Simulation summary

- InTlS<sub>2</sub>-III: r²SCAN computed band-gap energy 0.67 eV [measured: InTlS2 (C2/c): band gap = 2.2 eV (indirect)]
- CoB in R-3m: r²SCAN mass density 6.98 g/cm³, energy relative to competing phases 288 meV per atom, crystal binding energy relative to isolated atoms 5.46 eV per atom, DOS at E<sub>F</sub> 0.17 per eV per atom [measured: CoB (Pnma): density = 7.25 g/cm³ (single crystal, 291 K, specific gravity)]
- AgNbSe₂ in P6₃mc: r2SCAN+rVV10 volume per atom 20.5 A^3/atom
- MnLi<sub>4</sub>Cl<sub>5</sub> in P4/nmm: r2SCAN+U+rVV10 computed band-gap energy 0.00 eV
- CrNa<sub>2</sub>As in Cmcm: r²SCAN computed direct gap E<sub>g</sub>^dir 0.77 eV
- AlScF<sub>6</sub> in Fm-3m: HSE computed band-gap energy 9.22 eV
- NaHSe in Cc: r²SCAN ΔE<sub>f</sub> -0.70 eV per atom [measured: NaHSe (phase not stated): formation enthalpy = -27.8 kcal/mol (298 K)]
- WTa<sub>2</sub>SnS<sub>6</sub> in P6<sub>3</sub>22: HSE computed direct gap E<sub>g</sub>^dir 1.04 eV
- URu2Si2 in I4/mmm: GGA-PBE largest site-resolved magnetic moment 1.82 μ_B, saturation magnetisation μ_0M_s 0.00 T, unsigned degree of spin polarisation at E<sub>F</sub> 0.0 %, ferromagnetic stabilization energy relative to the lowest competing magnetic order -16 meV per magnetic atom [measured: ordered moment = 0.03 μB (for U, low temperature ordered moment)]
- La4Ag6O4Se5 in I4/mmm: HSE computed direct gap E<sub>g</sub>^dir 1.19 eV
- Al(SO₄)F in Pnna: HSE magnetic moment 0.00 Bohr magnetons per atom
- BeCa<sub>2</sub>P<sub>2</sub> in Pnma: r2SCAN+rVV10 magnetic moment 0.00 Bohr magnetons per atom
- Cd<sub>3</sub>SeO<sub>6</sub> in R3: r²SCAN magnetic moment 0.00 Bohr magnetons per atom
- Na2AuBi in Cmcm: HSE computed direct gap E<sub>g</sub>^dir 0.67 eV
- RuFeCl<sub>6</sub> in P312: r2SCAN+U mass density 3.15 g/cm³, energy relative to competing phases -2 meV per atom
- Cs2FeGaS4 in C2: HSE computed band-gap energy 2.96 eV